Calculated properties

Compound	Symmetry	Method	Volume-normalized absorption cross section of a small nanosphere in water (400–700 nm) [μm²/μm³]	Volume-normalized absorption cross section of a small nanosphere in water (700–1350 nm) [μm²/μm³]
orthorhombic BaN3V	Cmcm, no. 63	r²SCAN	17	3.1
monoclinic Cu3S8V4	Cm, no. 8	r²SCAN	12	5.3
monoclinic B4Ni5Sr2	C2/m, no. 12	r²SCAN	23	6.0
monoclinic La5S6Y	C2/m, no. 12	r²SCAN	50	8.9
FeNi4Rh4	I4/mmm	r²SCAN	10	2.8
orthorhombic IrPtRhV	Pmmm, no. 47	r²SCAN	6.3	2.7
hexagonal AuBa2Sn2Zn	P-6m2, no. 187	r²SCAN	20	5.9
tetragonal Ni4Rh5	I4/mmm, no. 139	r²SCAN	9.2	2.4
orthorhombic AgMg2Sr	Cmcm, no. 63	r²SCAN	18	5.9
orthorhombic B6CrMn2	Immm, no. 71	r²SCAN	8.0	2.4
cubic AgHf3	Pm-3n, no. 223	r²SCAN	16	3.6
tetragonal Cu5ScY4	P4/mmm, no. 123	r²SCAN	30	6.5